DFT results

inward diffusion of F at the Si/Ti-terminated C54-TiSi2(131) surface (axes a < b < c, the most weakly bound atom of an adsorbed layer of 5.4 F atoms/nm² (4 per cell), with the others left on the surface, from its most stable site on the surface to that up to 2.15 Å deep) was studied in BEEF-vdW on rescaled rev-vdW-DF2 geometries (remark: not checked against measurements; the saddle leads to a state with a displaced host atom), where its energy barrier for the entire pathway, neglecting zero-point vibrational energy equals 2.65 eV. Within ωB97M-V//r²SCAN+rVV10, the reaction O-H* + Cu(hfac)(vtms) → O-Cu(vtms)* + Hhfac (first ligand exchange; vtms = vinyltrimethylsilane) on hydroxylated HfO2 (monoclinic) (-111), 2.3 terminal + 2.3 bridging OH/nm^2 (periodic surface cell, 1.31 nm²) (remark: r2SCAN+rVV10 missed its lab check on barriers; a higher saddle may lie on the way; a lower path may exist; other bonds change too; the path ends above the lowest product, and the step's own rise may be far lower) is found to have an overall kinetic barrier for reaction and desorption (largest cumulative climb between any state and a later one) of 2.88 eV.